DFT results

[DFT (r2SCAN)] Pd₅Cu₄Au₄ (I4/m): states at the Fermi level per eV per atom of its element (Pd 4d) = 0.48, states at the Fermi level per eV per atom of its element (Cu 3d) = 0.16, states at the Fermi level per eV per atom of its element (Au 5d) = 0.088
[DFT (r2SCAN)] RhPd2PtSn2 (Pmc21): states at the Fermi level per eV per atom of its element (Rh 4d) = 0.46, states at the Fermi level per eV per atom of its element (Pd 4d) = 0.12, states at the Fermi level per eV per atom of its element (Pt 5d) = 0.17, states at the Fermi level per eV per atom of its element (Sn 5s) = 0.026, states at the Fermi level per eV per atom of its element (Sn 5p) = 0.17
[DFT (r2SCAN)] LaScW₂C₃ (Cm): states at the Fermi level per eV per atom of its element (La 5d) = 0.23, states at the Fermi level per eV per atom of its element (La 4f) = 0.041, states at the Fermi level per eV per atom of its element (Sc 3d) = 0.22, states at the Fermi level per eV per atom of its element (W 5d) = 0.30, states at the Fermi level per eV per atom of its element (C 2p) = 0.068
[DFT (r2SCAN)] Hf₄PdZn (Cmmm): states at the Fermi level per eV per atom of its element (Hf 5d) = 0.35, states at the Fermi level per eV per atom of its element (Pd 4d) = 0.10, states at the Fermi level per eV per atom of its element (Zn 3d) = 0.008
[DFT (r2SCAN)] Tb₂Pd₂In (P4/mbm): states at the Fermi level per eV per atom of its element (Tb 5d) = 0.62, states at the Fermi level per eV per atom of its element (Pd 4d) = 0.12, states at the Fermi level per eV per atom of its element (In 5s) = 0.035, states at the Fermi level per eV per atom of its element (In 5p) = 0.59
[DFT (r2SCAN)] La2IrSi (Amm2): states at the Fermi level per eV per atom of its element (La 5d) = 0.91, states at the Fermi level per eV per atom of its element (La 4f) = 0.11, states at the Fermi level per eV per atom of its element (Ir 5d) = 0.49, states at the Fermi level per eV per atom of its element (Si 3p) = 0.49
[DFT (r2SCAN)] Ti₅B₂Bi (I4/mcm): states at the Fermi level per eV per atom of its element (Ti 3d) = 1.27, states at the Fermi level per eV per atom of its element (B 2p) = 0.096, states at the Fermi level per eV per atom of its element (Bi 6s) = 0.010, states at the Fermi level per eV per atom of its element (Bi 6p) = 0.076
[r2SCAN+U] Sr₇CaMnFe₇O₂₄ (R3m): states at the Fermi level per eV per atom of its element (Sr 4d) = 0.003, states at the Fermi level per eV per atom of its element (Ca 3d) = 0.002, states at the Fermi level per eV per atom of its element (Mn 3d) = 0.056, states at the Fermi level per eV per atom of its element (Fe 3d) = 0.10, states at the Fermi level per eV per atom of its element (O 2p) = 0.15
[r2SCAN+rVV10] Ag₃ZrBr₈ (R3̄m): states at the Fermi level per eV per atom of its element (Ag 4d) = 0.73, states at the Fermi level per eV per atom of its element (Zr 4d) = 0.18, states at the Fermi level per eV per atom of its element (Br 4p) = 0.53
[DFT (r2SCAN)] TiCu3Au4 (Pmma): states at the Fermi level per eV per atom of its element (Ti 3d) = 1.90, states at the Fermi level per eV per atom of its element (Cu 3d) = 0.088, states at the Fermi level per eV per atom of its element (Au 5d) = 0.11
[DFT (r2SCAN)] ordered SrIn₀.₅Al₀.₅ (P4/mmm): states at the Fermi level per eV per atom of its element (Sr 4d) = 0.38, states at the Fermi level per eV per atom of its element (In 5s) = 0.043, states at the Fermi level per eV per atom of its element (In 5p) = 0.55, states at the Fermi level per eV per atom of its element (Al 3p) = 0.59
[DFT (r2SCAN)] TmH3 (P-3c1): states at the Fermi level per eV per atom of its element (Tm 5d) = 0.016, states at the Fermi level per eV per atom of its element (H 1s) = 0.004
[DFT (r2SCAN)] MnIr₃ (Cmmm): states at the Fermi level per eV per atom of its element (Mn 3d) = 0.59, states at the Fermi level per eV per atom of its element (Ir 5d) = 0.91
[DFT (r2SCAN)] Y₃VCo₈ (R3m): states at the Fermi level per eV per atom of its element (Y 4d) = 0.55, states at the Fermi level per eV per atom of its element (V 3d) = 1.59, states at the Fermi level per eV per atom of its element (Co 3d) = 0.79
[DFT (r2SCAN)] Mg₅Pd₄Cu (P4/mmm): states at the Fermi level per eV per atom of its element (Pd 4d) = 0.20, states at the Fermi level per eV per atom of its element (Cu 3d) = 0.066
[DFT (r2SCAN)] Pd₆Ga₂As (P6̄2m): states at the Fermi level per eV per atom of its element (Pd 4d) = 0.23, states at the Fermi level per eV per atom of its element (Ga 4s) = 0.093, states at the Fermi level per eV per atom of its element (Ga 4p) = 0.33, states at the Fermi level per eV per atom of its element (As 4s) = 0.066, states at the Fermi level per eV per atom of its element (As 4p) = 0.47
[DFT (r2SCAN)] WMoCr (I4mm): states at the Fermi level per eV per atom of its element (W 5d) = 0.36, states at the Fermi level per eV per atom of its element (Mo 4d) = 0.43, states at the Fermi level per eV per atom of its element (Cr 3d) = 0.55
[DFT (r2SCAN)] Au₂NiAl (P4mm): states at the Fermi level per eV per atom of its element (Au 5d) = 0.080, states at the Fermi level per eV per atom of its element (Ni 3d) = 0.51, states at the Fermi level per eV per atom of its element (Al 3p) = 0.24
[DFT (r2SCAN)] Hf (P63/mmc): states at the Fermi level per eV per atom of its element (Hf 5d) = 0.94
[DFT (r2SCAN)] Zr₂Se₃ (P3̄1c): states at the Fermi level per eV per atom of its element (Zr 4d) = 0.87, states at the Fermi level per eV per atom of its element (Se 4p) = 0.083
[DFT (r2SCAN)] La₆In₂CO (Fm3̄m): states at the Fermi level per eV per atom of its element (La 5d) = 0.61, states at the Fermi level per eV per atom of its element (La 4f) = 0.056, states at the Fermi level per eV per atom of its element (In 5s) = 0.002, states at the Fermi level per eV per atom of its element (In 5p) = 0.17, states at the Fermi level per eV per atom of its element (C 2p) = 0.045, states at the Fermi level per eV per atom of its element (O 2p) = 0.028
[DFT (r2SCAN)] Sr₄YMg₅ (P4/mmm): states at the Fermi level per eV per atom of its element (Sr 4d) = 0.99, states at the Fermi level per eV per atom of its element (Y 4d) = 1.27
[DFT (r2SCAN)] MgNiIrSn (I4̄m2): states at the Fermi level per eV per atom of its element (Ni 3d) = 0.46, states at the Fermi level per eV per atom of its element (Ir 5d) = 0.38, states at the Fermi level per eV per atom of its element (Sn 5s) = 0.038, states at the Fermi level per eV per atom of its element (Sn 5p) = 0.29
[DFT (r2SCAN)] LaPt2In5 (Immm): states at the Fermi level per eV per atom of its element (La 5d) = 0.49, states at the Fermi level per eV per atom of its element (La 4f) = 0.11, states at the Fermi level per eV per atom of its element (Pt 5d) = 0.19, states at the Fermi level per eV per atom of its element (In 5s) = 0.056, states at the Fermi level per eV per atom of its element (In 5p) = 0.23